r2SCAN+rVV10 run on clean amorphous Al2O3 surface, surface Al atom (bonded to 4 O, and to P of the adsorbate; 1.2 Å below the adsorbate-free surface's top heavy atom) beside intact adsorbed PH3, θ = 0.90 nm⁻² (remark: one small patch, and a learned potential made the glass) finished: shortest Al-O bond distance = 1.72 Å, longest Al-O bond distance = 1.88 Å, Al(surface)-P(adsorbate) bond distance = 2.59 Å